DFT results

AlGaP2 [#156] by DFT-PBE (remark: doubtful) → bulk modulus 79 GPa
Ge3Si3N8 [#5] by PET-OMat-S (machine-learned potential) → bulk modulus 216 GPa